Computed values

With r²SCAN, we obtain for the Σ5 (310)[001] symmetric tilt grain boundary in bcc Mo (remark: not checked against measurements) a work of separation of 4.90 J/m².